Relaxed structures from a DFT study of As on Ga's site near the interface of Al2O3 on As-terminated GaAs(001)

They can include metastable forms and reference structures, such as a clean host or a free molecule. Learned potentials proposed many of the starting structures, and made any amorphous part.

A periodic cell (Al112As113Ga95H8O156, charge +2), relaxed in HSE06:
484
Lattice="11.3358 11.3358 0 -11.3358 11.3358 0 -0.0883 -0.3394 31.3893" pbc="T T T"
As -1.705 3.485 0.033
As -1.708 14.815 0.049
As 1.115 6.539 0.257
As -3.797 7.342 0.308
As -7.712 14.873 0.264
As 3.612 14.872 0.279
As 1.11 17.864 0.273
As -3.8 18.664 0.311
As -10.47 11.751 0.375
As 0.87 11.753 0.384
H 0.035 5.493 0.499
H 0.042 16.806 0.517
As -1.014 21.373 0.548
As -1.01 10.038 0.56
As -6.472 10.171 0.733
As 4.861 10.168 0.731
As -4.77 11.945 0.917
As 6.561 11.943 0.912
Ga -2.755 5.306 1.375
Ga -2.764 16.634 1.385
Ga -0.171 2.538 1.611
Ga -0.166 13.879 1.629
Ga 2.685 5.277 1.673
Ga -5.966 14.03 1.748
Ga 5.379 14.035 1.745
Ga 2.71 16.636 1.697
Ga 0.044 8.081 1.805
Ga 0.033 19.421 1.804
Ga -5.439 8.195 1.872
Ga 5.892 8.191 1.856
Ga -8.579 11.033 1.865
Ga 2.761 11.033 1.869
Ga -2.76 10.959 2.073
Ga 8.579 10.971 2.055
As 4.225 6.753 3.023
As -4.263 15.331 3.01
As 7.07 15.336 2.991
As 4.237 18.099 3.049
As -1.5 6.701 3.113
As -1.502 18.023 3.129
As 1.316 3.865 3.151
As 1.326 15.208 3.16
As 1.444 20.835 3.241
As 1.454 9.511 3.259
As -7.215 12.514 3.276
As -1.399 12.517 3.297
As 4.118 12.509 3.289
As 9.935 12.518 3.289
As -4.192 9.557 3.447
As 7.144 9.554 3.429
Ga -0.084 5.301 4.545
Ga -5.751 16.652 4.471
Ga 5.652 16.688 4.497
Ga 2.842 8.03 4.597
Ga -0.007 10.987 4.636
Ga 5.653 11.079 4.636
Ga -2.936 13.918 4.582
Ga 8.412 13.943 4.557
Ga -0.056 16.652 4.57
Ga 2.874 19.43 4.619
Ga 0.016 22.333 4.611
Ga -2.789 8.061 4.714
Ga -5.735 11.052 4.653
Ga -8.638 13.878 4.672
Ga 2.716 13.901 4.693
Ga -2.756 19.447 4.7
As -1.492 3.945 6.033
As -4.309 6.704 6.047
As 1.365 6.698 6.002
As -7.12 9.58 6.04
As 4.197 9.587 6.034
As -4.289 12.464 6.03
As 7.048 12.498 6.028
As -7.115 15.278 5.999
As -1.494 15.287 6.028
As 4.226 15.313 5.999
As -4.292 18.021 6.042
As 1.402 18.038 6.004
As -1.407 9.567 6.059
As -9.965 12.403 6.087
As 1.373 12.406 6.081
As -1.372 20.906 6.06
Ga -0.078 2.497 7.442
Ga 2.779 5.308 7.41
Ga -2.865 11.006 7.44
Ga 8.502 11.039 7.373
Ga -5.715 13.855 7.442
Ga 5.621 13.904 7.442
Ga -2.889 5.328 7.484
Ga -0.007 8.143 7.452
Ga -5.693 8.174 7.454
As 5.642 8.171 7.455
Ga -8.525 10.989 7.482
Ga 2.776 11.025 7.549
Ga -0.075 13.837 7.472
Ga 2.814 16.678 7.473
Ga 0.043 19.48 7.452
Ga -2.852 16.634 7.552
As 1.375 3.907 8.871
As -1.448 6.757 8.863
As 4.21 6.756 8.895
As -4.275 9.591 8.866
As 1.369 9.561 8.892
As 7.077 9.603 8.875
As -7.103 12.433 8.869
As -1.468 12.414 8.889
As 9.863 12.41 8.894
As 4.23 12.467 8.871
As -4.295 15.223 8.902
As 1.378 15.245 8.867
As 7.036 15.258 8.9
As -1.409 18.091 8.868
As 4.22 18.111 8.883
As 1.404 20.896 8.892
Ga -0.055 5.328 10.284
Ga -2.861 8.169 10.293
Ga -5.671 11.031 10.295
Ga -0.06 10.977 10.31
Ga 5.605 11.064 10.319
Ga -8.533 13.828 10.292
Ga -2.871 13.816 10.338
Ga 8.448 13.841 10.313
Ga 2.791 13.852 10.318
Ga -0.029 16.649 10.31
Ga -5.634 16.673 10.329
Ga 5.638 16.707 10.305
Ga -2.827 19.442 10.318
Ga 2.812 19.502 10.335
Ga -0.037 22.3 10.286
Ga 2.781 8.227 10.356
As -1.502 3.958 11.714
As 1.39 6.711 11.705
As -4.254 6.752 11.73
As -7.102 9.625 11.695
As -1.481 9.574 11.737
As 4.231 9.629 11.721
As -9.954 12.385 11.675
As 1.382 12.385 11.684
As 7.086 12.404 11.749
As -7.121 15.298 11.688
As -1.5 15.293 11.724
As 4.224 15.294 11.704
As 1.385 18.055 11.723
As -1.484 20.919 11.723
As -4.259 12.407 11.764
As -4.248 18.082 11.758
Ga -0.093 2.461 13.018
Ga -0.092 13.796 13.034
Ga -0.08 8.102 13.111
Ga -5.652 8.235 13.082
Ga 5.685 8.235 13.105
Ga -8.509 11.024 13.144
Ga -5.652 13.919 13.109
Ga 5.674 13.913 13.11
Ga -0.088 19.428 13.114
Ga 2.803 5.327 13.174
Ga -2.852 10.986 13.237
Ga 2.813 11.037 13.171
Ga 8.483 10.986 13.234
Ga 2.802 16.661 13.178
Ga -2.898 5.343 13.25
Ga -2.881 16.661 13.278
As 1.357 3.783 14.431
As 1.359 15.118 14.441
As 4.291 6.821 14.5
As 1.37 9.508 14.465
As 9.946 12.436 14.549
As -7.093 12.546 14.484
As 4.248 12.543 14.498
As 4.295 18.161 14.495
As 1.366 20.85 14.451
As -4.308 9.553 14.63
As 7.034 9.556 14.638
As -1.39 12.432 14.558
As -1.436 6.742 14.663
As -4.306 15.23 14.697
As 7.033 15.23 14.684
As -1.436 18.081 14.679
Ga -0.118 5.049 15.901
Ga 2.826 8.19 15.912
Ga 0.1 10.976 15.929
Ga -5.684 11.154 15.911
Ga 5.652 11.153 15.923
Ga -0.112 16.382 15.913
Ga 2.825 19.528 15.898
Ga 0.101 22.312 15.921
Ga -8.55 13.847 16
Ga 2.786 13.848 16.01
Ga -5.846 16.663 16.038
Ga 5.489 16.664 16.028
Ga -2.802 8.236 16.14
Ga -2.805 13.768 16.108
Ga 8.528 13.774 16.099
Ga -2.799 19.571 16.153
As 1.922 6.082 16.985
As 1.925 17.422 16.986
As -7.657 10.22 17.142
As -1.8 10.188 17.155
As 3.683 10.215 17.153
As 9.537 10.193 17.154
As 3.674 4.38 17.433
As -9.475 11.945 17.396
As 1.864 11.94 17.402
As 3.678 15.72 17.435
As -1.197 3.591 17.5
As -4.273 6.677 17.51
As -1.2 14.928 17.508
As -4.277 18.017 17.516
As -4.31 12.37 17.559
As 7.03 12.375 17.56
H -5.401 13.457 17.739
H 5.936 13.46 17.738
H 1.463 6.364 18.395
H 1.467 17.704 18.396
Al -2.626 5.2 18.591
Al -2.629 16.537 18.595
Al -1.31 9.841 19.422
Al -1.31 21.179 19.421
Al -7.107 10.251 19.496
Al 4.231 10.251 19.505
O -1.595 6.105 19.696
Al -4.948 7.383 19.727
Al 6.387 7.384 19.734
O -1.596 17.442 19.697
O -0.447 8.33 19.948
O -0.447 19.667 19.947
O -6.287 8.713 19.995
O 5.05 8.714 20.003
O -3.141 4.324 20.146
O -2.941 10.124 20.122
O 8.395 10.125 20.123
O -6.034 11.61 20.092
O 5.304 11.611 20.096
O -3.145 15.663 20.149
O 2.224 7.473 20.242
O -8.774 10.294 20.169
O 2.562 10.294 20.174
O 2.224 18.809 20.241
Al -4.072 11.455 20.297
Al 7.264 11.456 20.301
O -8.611 13.31 20.268
O 2.725 13.31 20.269
Al 1.178 9.062 20.399
O 0.057 10.645 20.421
Al -9.858 11.894 20.423
Al 1.478 11.893 20.425
O -5.859 14.571 20.424
O 5.478 14.572 20.426
Al 1.179 20.398 20.397
O 0.057 21.982 20.42
O -6.214 6.246 20.457
O 5.121 6.246 20.458
O 0.259 1.95 20.612
O 0.359 4.621 20.627
O -3.081 12.928 20.564
O 8.255 12.927 20.567
Al -6.895 13.117 20.58
Al 4.441 13.119 20.582
O 0.259 13.286 20.613
O 0.36 15.957 20.627
Al -7.402 7.54 20.704
Al 3.932 7.539 20.707
O 2.844 4.667 20.816
Al 1.551 5.893 20.807
O -3.597 7.738 20.792
O 7.74 7.739 20.794
Al -4.088 14.396 20.813
Al 7.249 14.397 20.813
O 2.844 16.003 20.818
Al 1.552 17.229 20.806
Al 1.533 3.253 20.946
Al -1.447 4.752 20.925
Al -1.748 7.415 20.916
Al 1.533 14.589 20.947
Al -1.446 16.088 20.925
Al -1.747 18.752 20.917
Al 4.593 4.684 21.139
Al 4.593 16.021 21.14
Al -1.352 1.654 21.29
Al -1.352 12.989 21.289
Al -3.466 9.231 21.859
Al 7.871 9.231 21.861
O -1.644 3.263 22.065
O -1.734 8.896 22.143
O -4.132 10.911 22.119
O 7.205 10.911 22.122
O -1.644 14.598 22.064
O -1.732 20.232 22.143
O -1.597 6.051 22.172
O 1.055 9.04 22.171
O -1.595 17.387 22.172
O 1.056 20.377 22.169
O -9.556 11.944 22.286
O 1.779 11.944 22.288
O -6.935 13.025 22.348
O -7.569 7.714 22.438
O 3.766 7.715 22.44
Al -0.407 10.114 22.383
O 4.4 13.028 22.351
Al -0.405 21.451 22.383
O 1.331 6.359 22.519
O -1.191 11.732 22.5
O 10.146 11.733 22.5
O 1.331 17.695 22.518
O -4.325 14.237 22.588
O 7.011 14.239 22.589
O 1.48 3.432 22.889
O 1.478 14.767 22.89
O -6.485 15.848 22.855
O 4.851 15.849 22.856
Al 2.074 7.907 23.017
O -7.196 10.232 22.956
O 4.141 10.235 22.959
Al -7.926 11.718 23.025
Al 3.41 11.72 23.028
Al 2.075 19.243 23.015
O -4.654 8.518 23.167
O 6.682 8.518 23.168
Al -6.395 8.802 23.27
Al 4.941 8.803 23.269
Al -2.768 3.056 23.414
Al -5.886 13.943 23.438
Al 5.449 13.946 23.439
Al -2.768 14.392 23.413
Al 1.348 1.787 23.566
Al 1.346 13.123 23.567
Al 1.314 5.045 23.702
Al -3.819 11.557 23.746
Al 7.517 11.557 23.749
Al 1.314 16.381 23.701
Al -1.799 5.927 23.895
Al -1.798 17.262 23.895
O -0.133 10.321 24.188
O -2.696 12.879 24.227
O 8.641 12.879 24.227
O -0.132 21.657 24.187
O -2.844 4.504 24.363
O -5.318 12.266 24.36
O 6.017 12.268 24.36
O -2.843 15.839 24.363
O -2.577 7.384 24.458
Al -1.288 11.738 24.523
Al 10.05 11.739 24.523
O -8.594 12.462 24.495
O 2.74 12.463 24.498
O -2.577 18.719 24.458
O -0.03 1.791 24.606
Al 4.608 5.046 24.587
O -0.235 5.353 24.644
O 2.766 5.589 24.584
O -2.676 10.412 24.558
O 8.66 10.412 24.559
O -0.032 13.126 24.607
Al 4.607 16.383 24.589
O -0.235 16.687 24.644
O 2.764 16.924 24.586
O 2.063 8.476 24.672
O 2.064 19.811 24.67
Al -4.591 7.662 24.816
Al 6.744 7.662 24.816
O -6.403 8.236 24.939
O 4.933 8.238 24.939
O -6.362 14.652 24.949
O -5.048 5.931 25.019
O 4.973 14.653 24.951
O -5.047 17.266 25.018
Al -2.213 8.885 25.33
Al -2.212 20.22 25.33
Al 0.782 9.514 25.394
Al 0.784 20.849 25.393
Al -3.836 4.889 25.829
Al -7.848 8.997 25.801
Al 3.488 8.998 25.799
Al -3.835 16.223 25.827
O -7.087 10.591 25.948
O 4.246 10.593 25.949
Al -5.725 11.695 25.989
Al 5.607 11.698 25.988
Al -8.478 11.87 26.178
Al 2.855 11.871 26.18
O -3.753 8.511 26.261
O 7.583 8.51 26.261
O -0.604 8.748 26.288
O -0.602 20.082 26.287
Al -0.011 1.976 26.38
Al 2.739 6.027 26.365
O -9.42 10.336 26.392
O 1.914 10.336 26.394
Al -0.014 13.31 26.38
Al 2.736 17.362 26.367
O 4.152 5.03 26.478
Al -0.509 5.106 26.469
O -1.028 11.85 26.51
O 10.31 11.851 26.504
Al -0.508 16.438 26.468
O 4.15 16.367 26.48
O -2.338 5.603 26.601
O -2.336 16.936 26.603
Al -6.593 14.717 26.72
Al 4.742 14.719 26.723
O 1.709 1.854 26.82
O -6.874 12.846 26.828
O 4.458 12.847 26.83
O 1.704 13.188 26.827
O 1.141 5.607 26.948
O -4.352 11.385 26.922
O 6.98 11.386 26.919
O -0.701 3.456 26.97
O 3.173 7.675 26.959
O -0.702 14.79 26.974
O -4.773 15.171 26.96
O 6.561 15.174 26.963
O 1.138 16.942 26.953
O 3.169 19.01 26.961
Al -3.61 8.395 27.984
Al 7.725 8.394 27.984
Al -0.213 8.684 28.1
Al -0.212 20.018 28.098
Al -1.003 11.649 28.275
Al 10.336 11.651 28.269
Al -2.496 5.64 28.376
O -7.549 14.484 28.415
O 3.791 14.486 28.42
Al -2.495 16.972 28.376
O -3.899 6.731 28.492
O -3.895 18.067 28.497
Al 1.719 2.346 28.56
O -1.919 8.6 28.62
Al -4.391 11.461 28.633
Al 6.944 11.469 28.628
Al 1.708 13.677 28.568
O -1.92 19.939 28.616
O -0.124 1.765 28.737
O -0.779 5.501 28.658
O 1.045 7.615 28.672
Al 2.961 7.705 28.749
O 0.198 10.338 28.671
Al -6.88 12.728 28.726
Al 4.454 12.731 28.728
O -0.131 13.1 28.75
Al -4.519 14.9 28.727
Al 6.815 14.905 28.73
O -0.781 16.835 28.668
O 1.043 18.948 28.676
O 0.197 21.673 28.666
Al 2.961 19.039 28.752
O -2.851 4.015 28.881
Al 1.055 5.732 28.867
O -2.85 15.347 28.884
Al 1.053 17.066 28.875
Al -0.775 3.537 29.045
O -6.189 11.092 28.995
O 5.148 11.096 28.997
O -5.091 13.257 28.982
O 6.246 13.259 28.982
O 1.081 3.891 29.133
O 2.914 5.897 29.065
O -2.531 11.344 29.113
O 8.805 11.351 29.104
O -8.664 12.227 29.069
O 2.67 12.228 29.074
Al -0.78 14.873 29.053
O 1.077 15.225 29.14
O 2.911 17.23 29.074
O -4.219 9.528 29.215
O 7.117 9.529 29.215
O -6.493 7.788 29.291
O 4.846 7.789 29.289
O -8.393 9.424 29.375
O 2.946 9.425 29.376
O -5.663 16.194 29.4
O 5.671 16.196 29.408
Al -9.578 10.746 29.542
Al 1.758 10.745 29.546
Al 3.912 4.489 29.611
Al 3.912 15.824 29.621
Al -5.224 6.573 29.732
Al 6.112 6.569 29.729
Al -6.579 9.543 29.729
Al 4.761 9.543 29.724
Al -2.533 9.723 29.948
Al 8.805 9.733 29.937
H 6.846 11.782 30.849
H -4.49 11.796 30.853

A periodic cell (Al112As113Ga95H8O156, charge +1, net moment 1 μB), relaxed in HSE06:
484
Lattice="11.3358 11.3358 0 -11.3358 11.3358 0 -0.0883 -0.3394 31.3893" pbc="T T T"
As -1.704 3.479 0.033
As -1.7 14.811 0.036
As 1.114 6.527 0.254
As -3.797 7.332 0.307
As -7.719 14.868 0.259
As 3.62 14.868 0.267
As 1.123 17.858 0.255
As -3.797 18.664 0.307
As -10.469 11.749 0.377
As 0.869 11.748 0.38
H 0.038 5.477 0.499
H 0.049 16.808 0.502
As -1.012 21.37 0.549
As -1.011 10.033 0.552
As -6.479 10.153 0.733
As 4.86 10.16 0.733
As -4.775 11.923 0.907
As 6.562 11.933 0.911
Ga -2.757 5.297 1.382
Ga -2.755 16.629 1.378
Ga -0.172 2.536 1.619
Ga -0.166 13.873 1.625
Ga 2.696 5.28 1.679
Ga -5.96 14.016 1.726
Ga 5.381 14.03 1.74
Ga 2.712 16.625 1.691
Ga 0.039 8.076 1.796
Ga 0.048 19.414 1.789
Ga -5.44 8.184 1.874
Ga 5.894 8.184 1.864
Ga -8.579 11.029 1.872
Ga 2.759 11.029 1.872
Ga -2.762 10.95 2.07
Ga 8.575 10.956 2.065
As 4.232 6.746 3.034
As -4.259 15.306 2.978
As 7.071 15.326 2.993
As 4.236 18.089 3.05
As -1.497 6.693 3.112
As -1.483 18.02 3.104
As 1.32 3.864 3.151
As 1.445 9.497 3.245
As 1.328 15.201 3.154
As 1.443 20.83 3.241
As -7.211 12.514 3.271
As -1.4 12.508 3.29
As 4.123 12.514 3.278
As 9.933 12.51 3.291
As -4.194 9.549 3.446
As 7.143 9.544 3.441
Ga -5.714 16.634 4.459
Ga 5.651 16.678 4.5
Ga -0.077 5.3 4.553
Ga 2.849 8.049 4.603
Ga -0.002 10.979 4.631
Ga 5.629 11.068 4.641
Ga -2.933 13.914 4.574
Ga 8.407 13.929 4.568
Ga -0.057 16.644 4.563
Ga 2.871 19.423 4.62
Ga 0.006 22.321 4.621
Ga -2.786 8.055 4.715
Ga -5.735 11.049 4.653
Ga -8.631 13.878 4.677
Ga 2.715 13.892 4.69
Ga -2.754 19.407 4.689
As -1.489 3.939 6.033
As -4.308 6.697 6.047
As 1.376 6.694 6.003
As -7.121 9.575 6.039
As 4.163 9.615 6.012
As -4.289 12.463 6.028
As 7.046 12.481 6.031
As -7.111 15.284 5.995
As -1.48 15.268 6.024
As 4.224 15.303 6.001
As -4.249 17.955 5.979
As 1.397 18.033 6.004
As -1.404 9.561 6.059
As -9.967 12.399 6.083
As 1.369 12.403 6.08
As -1.39 20.894 6.059
Ga 2.787 5.31 7.432
Ga -2.863 11.004 7.437
Ga 8.495 11.028 7.405
Ga -5.716 13.86 7.44
Ga 5.619 13.888 7.444
Ga -0.074 2.494 7.45
Ga -2.887 5.32 7.486
Ga 0.002 8.139 7.452
Ga -5.694 8.169 7.454
As 5.652 8.165 7.451
Ga -8.529 10.986 7.483
Ga 2.778 11.016 7.527
Ga -0.072 13.828 7.462
Ga -2.855 16.625 7.514
Ga 2.81 16.671 7.471
Ga 0.029 19.474 7.452
As 1.373 3.9 8.87
As 4.173 6.736 8.923
As -1.445 6.753 8.864
As -4.275 9.588 8.865
As 1.376 9.557 8.894
As 7.099 9.648 8.923
As -7.104 12.431 8.867
As -1.468 12.412 8.889
As 9.87 12.414 8.894
As 4.229 12.455 8.874
As -4.298 15.232 8.897
As 1.373 15.24 8.868
As 7.035 15.25 8.901
As -1.43 18.088 8.862
As 4.218 18.105 8.883
As 1.398 20.89 8.89
Ga -0.051 5.324 10.287
Ga -2.859 8.165 10.292
Ga -5.673 11.029 10.293
Ga -0.057 10.971 10.303
Ga 5.628 11.07 10.329
Ga -8.533 13.827 10.295
Ga -2.88 13.821 10.327
Ga 2.793 13.845 10.312
Ga 8.45 13.835 10.317
Ga -5.663 16.678 10.32
Ga -0.041 16.654 10.299
Ga 5.638 16.7 10.304
Ga -2.834 19.471 10.313
Ga 2.808 19.499 10.332
Ga -0.039 22.298 10.289
Ga 2.778 8.201 10.358
As -1.502 3.957 11.718
As -4.255 6.748 11.732
As 1.375 6.711 11.722
As -7.104 9.622 11.695
As -1.481 9.571 11.739
As 4.229 9.627 11.713
As -9.952 12.381 11.679
As 1.381 12.382 11.684
As -7.117 15.286 11.699
As -1.503 15.29 11.721
As 4.223 15.29 11.707
As -4.252 18.082 11.746
As 1.38 18.052 11.721
As -1.474 20.912 11.737
As -4.26 12.407 11.763
As 7.083 12.42 11.771
Ga -0.092 2.458 13.02
Ga -0.094 13.794 13.029
Ga -0.089 8.097 13.12
Ga -5.653 8.232 13.082
Ga 5.683 8.232 13.095
Ga -8.508 11.021 13.147
Ga -5.655 13.911 13.116
Ga 5.676 13.921 13.123
Ga -0.082 19.428 13.12
Ga 2.8 5.321 13.171
Ga -2.853 10.986 13.232
Ga 2.817 11.03 13.163
Ga 8.485 10.986 13.234
Ga 2.798 16.658 13.173
Ga -2.899 5.34 13.253
Ga -2.89 16.665 13.266
As 1.357 3.779 14.438
As 1.357 15.115 14.442
As 4.29 6.819 14.499
As 1.367 9.508 14.465
As -7.092 12.54 14.495
As 4.246 12.541 14.502
As 4.291 18.157 14.497
As 1.371 20.847 14.46
As -4.309 9.552 14.631
As 7.031 9.553 14.635
As -1.392 12.432 14.559
As 9.947 12.435 14.556
As -1.442 6.74 14.674
As -4.306 15.229 14.698
As 7.033 15.235 14.699
As -1.438 18.076 14.677
Ga -0.118 5.045 15.906
Ga 2.824 8.186 15.907
Ga 0.1 10.975 15.928
Ga -5.685 11.148 15.918
Ga 5.651 11.148 15.922
Ga -0.116 16.38 15.912
Ga 2.826 19.523 15.904
Ga 0.103 22.311 15.924
Ga -8.55 13.845 16.007
Ga 2.784 13.846 16.011
Ga -5.85 16.661 16.035
Ga 5.485 16.665 16.034
Ga -2.805 8.236 16.142
Ga -2.806 13.769 16.108
Ga 8.53 13.773 16.105
Ga -2.801 19.57 16.145
As 1.919 6.081 16.989
As 1.922 17.417 16.992
As -7.656 10.214 17.151
As -1.8 10.188 17.156
As 3.68 10.212 17.153
As 9.538 10.189 17.154
As 3.673 4.381 17.438
As -9.474 11.94 17.407
As 1.862 11.938 17.409
As 3.676 15.717 17.44
As -1.199 3.592 17.51
As -4.277 6.681 17.516
As -1.202 14.928 17.513
As -4.278 18.017 17.516
As -4.309 12.367 17.565
As 7.03 12.367 17.565
H -5.402 13.451 17.75
H 5.936 13.451 17.75
H 1.457 6.364 18.398
H 1.461 17.697 18.402
Al -2.628 5.205 18.593
Al -2.63 16.54 18.595
Al -1.308 9.842 19.42
Al -1.308 21.178 19.419
Al -7.105 10.253 19.5
Al 4.23 10.253 19.502
O -1.595 6.11 19.699
Al -4.946 7.386 19.731
Al 6.389 7.386 19.731
O -1.596 17.445 19.698
O -0.445 8.332 19.951
O -6.284 8.717 20.003
O 5.052 8.717 20.003
O -0.445 19.668 19.95
O -2.937 10.127 20.124
O 8.399 10.127 20.123
O -6.035 11.613 20.095
O 5.301 11.613 20.094
O -3.144 4.331 20.151
O 2.225 7.477 20.243
O -8.772 10.296 20.176
O 2.564 10.295 20.177
O -3.146 15.668 20.153
O 2.225 18.813 20.243
Al -4.07 11.46 20.287
Al 7.267 11.46 20.287
O -8.61 13.315 20.27
O 2.726 13.315 20.27
Al 1.18 9.066 20.399
O 0.057 10.648 20.421
Al -9.857 11.897 20.416
Al 1.478 11.897 20.417
O -5.858 14.574 20.426
O 5.478 14.574 20.425
Al 1.18 20.401 20.398
O 0.057 21.984 20.42
O -6.213 6.249 20.459
O 5.122 6.249 20.459
O 0.26 1.954 20.611
O 0.36 4.624 20.628
O -3.078 12.932 20.565
O 8.258 12.932 20.564
Al -6.895 13.121 20.58
Al 4.441 13.121 20.579
O 0.26 13.29 20.611
O 0.359 15.96 20.628
Al -7.401 7.543 20.706
Al 3.934 7.542 20.706
O 2.844 4.671 20.819
Al 1.552 5.896 20.805
O -3.595 7.742 20.795
O 7.74 7.742 20.795
Al -4.087 14.399 20.814
Al 7.25 14.399 20.813
O 2.844 16.006 20.819
Al 1.552 17.232 20.805
Al 1.533 3.256 20.948
Al -1.446 4.756 20.926
Al -1.747 7.419 20.919
Al 1.533 14.592 20.948
Al -1.447 16.092 20.926
Al -1.747 18.755 20.919
Al 4.594 4.687 21.14
Al 4.594 16.023 21.139
Al -1.351 1.657 21.289
Al -1.351 12.993 21.289
Al -3.464 9.237 21.857
Al 7.872 9.237 21.857
O -1.642 3.265 22.065
O -1.732 8.9 22.145
O -4.13 10.917 22.117
O 7.206 10.916 22.116
O -1.643 14.601 22.065
O -1.732 20.235 22.144
O -1.595 6.053 22.175
O 1.056 9.043 22.172
O -1.595 17.389 22.175
O 1.056 20.378 22.171
O -9.558 11.948 22.284
O 1.778 11.948 22.285
O -6.935 13.029 22.349
O 4.401 13.028 22.349
O -7.569 7.718 22.439
O 3.767 7.717 22.439
Al -0.405 10.119 22.383
Al -0.405 21.455 22.382
O 1.332 6.361 22.519
O -1.189 11.737 22.501
O 10.146 11.736 22.5
O 1.332 17.697 22.519
O -4.324 14.239 22.589
O 7.012 14.24 22.588
O 1.479 3.435 22.891
O 1.478 14.77 22.891
O -6.484 15.852 22.855
O 4.851 15.851 22.855
Al 2.075 7.909 23.016
O -7.195 10.237 22.957
O 4.14 10.236 22.959
Al -7.928 11.721 23.023
Al 3.408 11.721 23.024
Al 2.075 19.245 23.015
O -4.653 8.523 23.167
O 6.683 8.523 23.167
Al -6.394 8.807 23.269
Al 4.942 8.806 23.269
Al -2.767 3.059 23.413
Al -5.885 13.943 23.44
Al 5.45 13.945 23.438
Al -2.767 14.395 23.413
Al 1.346 1.789 23.567
Al 1.346 13.125 23.568
Al 1.313 5.049 23.705
Al -3.817 11.56 23.744
Al 7.518 11.56 23.744
Al 1.313 16.384 23.704
Al -1.798 5.929 23.898
Al -1.797 17.265 23.898
O -0.131 10.325 24.187
O -2.694 12.882 24.228
O 8.642 12.882 24.227
O -0.132 21.66 24.187
O -2.844 4.506 24.363
O -5.316 12.269 24.36
O 6.019 12.269 24.359
O -2.844 15.842 24.364
O -2.578 7.386 24.458
Al -1.286 11.741 24.527
Al 10.05 11.741 24.526
O -8.594 12.463 24.495
O 2.742 12.463 24.496
O -2.578 18.722 24.458
O -0.03 1.793 24.609
Al 4.608 5.048 24.588
O -0.235 5.356 24.648
O 2.765 5.591 24.586
O -2.675 10.415 24.558
O 8.66 10.415 24.558
O -0.029 13.128 24.611
Al 4.607 16.384 24.588
O -0.235 16.691 24.647
O 2.765 16.926 24.587
O 2.063 8.477 24.671
O 2.063 19.814 24.67
Al -4.591 7.664 24.815
Al 6.745 7.664 24.816
O -6.403 8.239 24.938
O 4.933 8.239 24.938
O -6.366 14.653 24.949
O 4.971 14.652 24.949
O -5.048 5.933 25.018
O -5.047 17.269 25.018
Al -2.213 8.887 25.331
Al -2.213 20.223 25.331
Al 0.783 9.515 25.394
Al 0.783 20.852 25.393
Al -3.836 4.89 25.829
Al -7.848 9 25.799
Al 3.488 9 25.799
Al -3.835 16.226 25.83
O -7.086 10.594 25.946
O 4.25 10.594 25.948
Al -5.724 11.698 25.989
Al 5.612 11.699 25.989
Al -8.477 11.873 26.178
Al 2.859 11.873 26.179
O -3.754 8.514 26.26
O 7.583 8.514 26.26
O -0.603 8.749 26.286
O -0.602 20.084 26.286
Al -0.011 1.977 26.385
Al 2.739 6.027 26.37
O -9.418 10.338 26.389
O 1.918 10.337 26.39
Al -0.011 13.311 26.387
Al 2.738 17.361 26.371
O 4.154 5.032 26.478
Al -0.509 5.109 26.478
O -1.026 11.85 26.507
O 10.31 11.85 26.505
Al -0.508 16.443 26.477
O 4.153 16.366 26.478
O -2.339 5.605 26.601
O -2.338 16.94 26.603
Al -6.594 14.718 26.721
Al 4.743 14.718 26.721
O 1.711 1.858 26.82
O -6.873 12.848 26.829
O 4.462 12.848 26.829
O 1.711 13.192 26.821
O -4.352 11.388 26.923
O 6.984 11.388 26.921
O -0.704 3.457 26.971
O 1.142 5.608 26.951
O 3.173 7.677 26.958
O -0.704 14.792 26.972
O -4.774 15.171 26.959
O 6.562 15.171 26.959
O 1.141 16.943 26.953
O 3.172 19.012 26.958
Al -3.611 8.395 27.984
Al 7.726 8.395 27.984
Al -0.213 8.684 28.1
Al -0.212 20.019 28.099
Al -1 11.649 28.274
Al 10.337 11.65 28.272
Al -2.497 5.641 28.377
O -7.555 14.485 28.413
O 3.782 14.484 28.416
Al -2.496 16.975 28.378
O -3.9 6.732 28.491
O -3.898 18.068 28.492
Al 1.725 2.349 28.561
O -1.92 8.601 28.616
Al -4.391 11.462 28.634
Al 6.946 11.465 28.632
Al 1.725 13.684 28.562
O -1.919 19.937 28.615
O -0.122 1.765 28.733
O -0.779 5.503 28.652
O 1.045 7.616 28.672
Al 2.963 7.706 28.749
O 0.2 10.338 28.666
Al -6.881 12.729 28.73
Al 4.455 12.729 28.73
O -0.122 13.1 28.736
Al -4.521 14.904 28.728
Al 6.815 14.904 28.729
O -0.779 16.837 28.657
O 1.045 18.951 28.673
Al 2.964 19.041 28.749
O 0.199 21.673 28.665
O -2.853 4.017 28.879
Al 1.055 5.734 28.877
O -2.854 15.352 28.882
Al 1.056 17.069 28.879
O -6.189 11.092 28.994
O 5.148 11.093 28.995
O -5.093 13.26 28.981
O 6.244 13.26 28.981
Al -0.774 3.535 29.051
O 1.079 3.892 29.132
O 2.916 5.897 29.062
O -2.529 11.346 29.108
O 8.807 11.348 29.105
O -8.664 12.226 29.067
O 2.672 12.226 29.069
Al -0.773 14.87 29.053
O 1.081 15.226 29.134
O 2.916 17.232 29.062
O -4.218 9.53 29.212
O 7.119 9.531 29.212
O -6.492 7.789 29.286
O 4.845 7.79 29.287
O -8.392 9.425 29.371
O 2.945 9.425 29.373
O -5.666 16.196 29.398
O 5.67 16.195 29.399
Al -9.578 10.747 29.547
Al 1.757 10.746 29.549
Al 3.91 4.489 29.615
Al 3.911 15.824 29.618
Al -5.225 6.572 29.732
Al 6.111 6.571 29.73
Al -6.58 9.543 29.729
Al 4.758 9.544 29.729
Al -2.533 9.726 29.946
Al 8.805 9.729 29.943
H -4.485 11.749 30.842
H 6.853 11.763 30.847
